* pyrite IrO2, (1 1 0)-oriented surface, 5.2 Å film: r2SCAN (remark: doubtful: the cells may differ in a second way, such as a distortion that only some of them made, so their differences needn't come from the stated change) surface formation energy 2.18 J m-2
* ordered InP0.5Sb0.5 (P3m1, no. 156), (11-20)-oriented surface, 8.7 Å film: PBEsol surface formation energy 0.38 J m-2
* Si2CGe (Pmc21, no. 26), (1 1 0)-oriented surface, 9.0 Å film: PET-MAD-S 1.6 (machine-learned potential) surface formation energy 0.97 J m-2
* CoFe (Cmmm, no. 65), (1 0 0)-oriented surface, 7.0 Å film: PBEsol surface formation energy 2.90 J m-2
* Hf3C2N (Immm, no. 71), (0 1 0)-oriented surface, 9.1 Å film: AM05 (remark: doubtful: it includes the strain energy of another functional's geometry) surface formation energy 1.85 J m-2
* ordered Hg0.25Zn0.75S (Cm, no. 8), (0 1 0)-oriented surface, 9.6 Å film: PBEsol surface formation energy 0.37 J m-2
* HfZr2N3 (P21/m), (100) surface, 5.6 Å film: PBE surface formation energy 2.47 J m-2
* brookite TiO2, (0 1 0)-oriented surface, 13.8 Å film: Buckingham (force field) surface formation energy 2.18 J m-2 [experiment: TiO2 (brookite, Pbca): mean surface energy 1 J/m² (calorimetry)]
* ordered Ga0.4Al0.6Sb (C2, no. 5), (1 0 0)-oriented surface, 4.8 Å film: PBEsol surface formation energy 0.87 J m-2
* β-BeO, (0 0 1)-oriented surface, 6.7 Å film: RPBE+D3 (remark: doubtful: it includes the strain energy of another functional's geometry) surface formation energy 2.47 J m-2
* rock-salt PbSe (Fm-3m, no. 225), (0 0 1)-oriented surface, 18.3 Å film: PW91 (remark: doubtful: it includes the strain energy of another functional's geometry) surface formation energy 0.17 J m-2
* FeB-type ZrSi, (0 1 0)-oriented surface, 7.6 Å film: LDA (remark: doubtful: it includes the strain energy of another functional's geometry) surface formation energy 2.10 J m-2